Calculated properties

PET-OMAD-S (machine-learned potential) run on LiLaPtSn in F-43m finished: atomic volume = 20.5 A^3/atom
DFT-LDA run on SnGe8Si3 in Pmm2 finished: atomic volume = 22.0 A^3/atom
DFT (PBEsol) run on MnIn in P6/mmm, -1% uniaxial strain along [11-20] finished: atomic volume = 18.8 A^3/atom
PET-OMAD-S (machine-learned potential) run on Ag4Br3I in Pm-3m finished: atomic volume = 23.9 A^3/atom